DFT results

Formula & Case & Theory & Remark & Reverse activation barrier from the separately adsorbed products [eV] \\
\hline
step N$_2$H$_4$* + F* → NH$_2$NH* + HF* on Mo(110) with a preadsorbed F coverage of 7.1 nm⁻² & 1.12 nm² cell & optB88-vdW//rev-vdW-DF2 & the same calculation in rev-vdW-DF2 missed its lab check on clean surfaces' barriers; the layer rearranges into a higher form than its reference, and a lower one may exist; an adsorbed state may be short-lived & 0.27 \\